Computed values

compound & space group & method & formation energy [eV per atom] \\
\hline
Hf2PdAg & #225 & MACE-MPA-0 (machine-learned potential) & -0.26 \\
HfMoInN & #164 & HSE06 & -0.53 \\